{"formula": "LiNaO2", "sg": "Cmmm", "xc": "RPA@r2SCAN", "remark": "doubtful: the cell and its end members may not have kept one structure", "energy of mixing from LiO and NaO in the P42/mnm structure [meV/atom]": 23.49}